First-principles data

Si(111), each top Si atom capped by one F, after adsorption of 6.9 F nm⁻², 1.15 nm² supercell / r2SCAN+rVV10 (remark: a rebuilt layer, which a real surface needn't reach; this method missed its lab check on level shifts) / shift of the vacuum level from the unmodified surface (against the potential deep in the slab): -0.13 eV
initially bare α-MoO3(010), after adsorbing 5.4 HF per nm², 1.29 nm² cell / RPBE//r2SCAN+rVV10 (remark: a rebuilt layer, which a real surface needn't reach; the slab may be too thin) / shift of the vacuum level from the unmodified surface (against the potential deep in the slab): -0.88 eV
rearranged configuration of F-bearing a-Al2O3 after F-for-O substitution (3.6 O nm⁻², 2 F per O), 1.11 nm² supercell / HSE06//r2SCAN+rVV10 (remark: a rebuilt layer, which a real surface needn't reach; one patch of a glass that a learned potential made) / shift of the vacuum level from the unmodified surface (against the potential deep in the slab): -0.23 eV
initially bare (110) surface of rutile GeO2 after exchanging 2.8 oxygen atoms per square nanometer for 2 fluorine atoms apiece, 1.07 nm² supercell / HSE06//r2SCAN+rVV10 (remark: sensitive to the slab's thickness) / shift of the vacuum level from the unmodified surface (against the potential deep in the slab): 0.75 eV
Ge(111) with a full top-site H termination (one H per top Ge atom) after adsorbing 1.6 HF per nm², 1.25 nm² supercell / HSE06//r2SCAN+rVV10 (remark: a rebuilt layer, which a real surface needn't reach; r2SCAN+rVV10 missed its lab check on level shifts) / shift of the vacuum level from the unmodified surface (against the potential deep in the slab): 0.60 eV
Si0.5Ge0.5(100)-(2×1), with one H on each dimer atom, after adsorbing 3.3 HF per nm², 1.23 nm² cell / RPBE//r2SCAN+rVV10 (remark: a rebuilt layer, which a real surface needn't reach; one random arrangement of the alloy; r2SCAN+rVV10 missed its lab check on level shifts) / shift of the vacuum level from the unmodified surface (against the potential deep in the slab): 0.47 eV
hydroxylated monoclinic ZrO2 (001) slab, 7.5 bridging OH per nm², 7.5 OH per nm² replaced by F, 1.07 nm² supercell / HSE06//r2SCAN+rVV10 / shift of the vacuum level from the unmodified surface (against the potential deep in the slab): 0.90 eV
SrO-terminated tetragonal SrTiO3(001), initially bare, with 5.0 O per nm² each replaced by 2 Br, 1.21 nm² supercell / HSE06//r2SCAN+rVV10 (remark: a rebuilt layer, which a real surface needn't reach) / shift of the vacuum level from the unmodified surface (against the potential deep in the slab): 2.29 eV
initially bare GaN(10-10), after replacing 2 N by 3 O at 2.0 places per nm², 0.99 nm² cell / r2SCAN+rVV10 / shift of the vacuum level from the unmodified surface (against the potential deep in the slab): 0.94 eV
amorphous Si2N2O functionalized with 1.7 NH2, 3.4 OH and 3.4 NH nm⁻², plus 3.4 adsorbed HF nm⁻², 1.18 nm² supercell / r2SCAN+rVV10 (remark: a rebuilt layer, which a real surface needn't reach; one patch of a glass that a learned potential made; the starting surface has a lower form) / shift of the vacuum level from the unmodified surface (against the potential deep in the slab): -0.20 eV
initially clean monoclinic WO3(001) with 0.9 O per nm² each replaced by 2 Br, 1.08 nm² supercell / RPBE//r2SCAN+rVV10 / shift of the vacuum level from the unmodified surface (against the potential deep in the slab): 0.19 eV
4H-SiC(11-20) with 7.5 Cl per nm² adsorbed onto the initially bare surface, 1.07 nm² supercell / RPBE//r2SCAN+rVV10 (remark: r2SCAN+rVV10 missed its lab check on level shifts) / shift of the vacuum level from the unmodified surface (against the potential deep in the slab): 0.69 eV
initially clean β-Si3N4(10-10) with 13.6 H/nm² adsorbed, 1.32 nm² supercell / rev-vdW-DF2//r2SCAN+rVV10 (remark: a rebuilt layer, which a real surface needn't reach) / shift of the vacuum level from the unmodified surface (against the potential deep in the slab): -1.68 eV
fluorinated ZnO(10-10) (wurtzite, rearranged, with F) following O → 2 F substitution at 1.5 sites/nm², 1.34 nm² supercell / RPBE//r2SCAN+rVV10 (remark: a rebuilt layer, which a real surface needn't reach) / shift of the vacuum level from the unmodified surface (against the potential deep in the slab): 0.18 eV
diamond(100)-(2×1), with one H on each dimer atom, after adsorbing 3.0 HCl per nm², 1.01 nm² cell / RPBE//r2SCAN+rVV10 (remark: a rebuilt layer, which a real surface needn't reach; r2SCAN+rVV10 missed its lab check on level shifts) / shift of the vacuum level from the unmodified surface (against the potential deep in the slab): 0.72 eV
a rearranged form of amorphous HfO2 with F, after adsorbing 5.0 HF per nm², 1.20 nm² cell / r2SCAN+rVV10 (remark: a rebuilt layer, which a real surface needn't reach; one patch of a glass that a learned potential made) / shift of the vacuum level from the unmodified surface (against the potential deep in the slab): -0.30 eV